Calculated properties

monoclinic zirconium(IV) oxide [P21/c], complex formed by a substitutional Nb impurity at the Zr site and a substitutional Sr impurity at the Zr site (Nb_Zr–Sr_Zr), charge 0, spin 1/2, about C1 symmetry, nucleus: Nb with 7 O at 1.83 to 2.30 Å, part of the defect, 3.92 Å from the atom with the most spin by DD-PBE0 on HSE06 geometries (remark: not checked against measurements; this charge is never the stable one; the sign means little, as η is near 1) -> nuclear quadrupole coupling constant for niobium-93 85.1 MHz
monoclinic hafnium(IV) oxide [P21/c], complex formed by a substitutional Lu impurity at the Hf site and a substitutional Nb impurity at the Hf site (Lu_Hf–Nb_Hf), charge -1, spin 1/2, about C1 symmetry, nucleus: Nb with 7 O at 2.00 to 2.27 Å, part of the defect and with the most spin by PBEsol on HSE06 geometries (remark: not checked against measurements; the sign means little, as η is near 1) -> nuclear quadrupole coupling constant for niobium-93 -105 MHz